* Pt2Ni2GeSi [P-6m2]: LAK average DOS within approximately ±0.2 eV of the Fermi level 0.554 states/eV per atom
* CaPtCdSn [Amm2], biaxially strained by +1.5% in the (010) plane: DFT-PBEsol average DOS within approximately ±0.2 eV of the Fermi level 0.365 states/eV per atom, energy difference ΔE with respect to the unstrained lattice 3.195 meV per atom, average in-plane stress (σxx + σyy)/2 (tensile > 0) 1.514 GPa
* SnSTe [P-6m2]: DFT (LDA) average DOS within approximately ±0.2 eV of the Fermi level 0.434 states/eV per atom
* ZrWN2 [P-3m1]: LDA (VWN) average DOS within approximately ±0.2 eV of the Fermi level 0.295 states/eV per atom
* NbMo [Cmmm]: DFT-r2SCAN average DOS within approximately ±0.2 eV of the Fermi level 0.620 states/eV per atom, avg. Fermi velocity vF 7.612 10⁵ m/s
* TiTaCo6 [P4/mmm], [100] axis strained by +3.6%, remaining dimensions unchanged: DFT (LDA) average DOS within approximately ±0.2 eV of the Fermi level 1.169 states/eV per atom, energy difference ΔE with respect to the unstrained lattice 15.98 meV per atom, uniaxial stress (tension positive) 12.88 GPa
* PbSnSe3, free-standing 2D crystal, uniaxially strained in-plane by -1.2%, normal to a shortest lattice vector: DFT-PBE average DOS within approximately ±0.2 eV of the Fermi level 0.323 states/eV per atom
* AlGaCuS4, free-standing 2D crystal: DFT-PBEsol average DOS within approximately ±0.2 eV of the Fermi level 0.328 states/eV per atom
* Fe2CoNi [P4/mmm]: DFT-PBEsol average DOS within approximately ±0.2 eV of the Fermi level 1.077 states/eV per atom, avg. Fermi velocity vF 2.954 10⁵ m/s, spin polarization near EF -27.69 %, maximum local spin moment 2.425 μ_B
* Be2YNbSi2 [P-3m1], biaxially strained by -1% in the (0001) plane: DFT-PBEsol average DOS within approximately ±0.2 eV of the Fermi level 0.203 states/eV per atom, energy difference ΔE with respect to the unstrained lattice 3.013 meV per atom, average in-plane stress (σxx + σyy)/2 (tensile > 0) -3.133 GPa
* ordered Zr0.25Hf0.75Si [Pmm2]: DFT-PBEsol average DOS within approximately ±0.2 eV of the Fermi level 0.458 states/eV per atom
* PdNi3Ge4 [Pm], -2.25% uniaxial strain parallel to [001]: DFT-PBE average DOS within approximately ±0.2 eV of the Fermi level 0.311 states/eV per atom, energy difference ΔE with respect to the unstrained lattice 2.655 meV per atom, uniaxial stress (tension positive) -2.537 GPa
* MoAsBr [P-6m2]: PBE+D3(BJ) average DOS within approximately ±0.2 eV of the Fermi level 0.910 states/eV per atom
* LiO [P42/mmc], lattice parameters set to AgO values: DFT-r2SCAN average DOS within approximately ±0.2 eV of the Fermi level 1.248 states/eV per atom, avg. Fermi velocity vF 2.197 10⁵ m/s
* PbGe7 [Pmm2], +3% shear strain between [100] and [010]: GFN1-xTB (tight binding) average DOS within approximately ±0.2 eV of the Fermi level 0.053 states/eV per atom, energy difference ΔE with respect to the unstrained lattice 1.607 meV per atom, shear stress 0.646 GPa
* ordered Mg0.25Zn0.75Se [R-3m]: DFT-PBE (remark: doubtful) average DOS within approximately ±0.2 eV of the Fermi level 0.162 states/eV per atom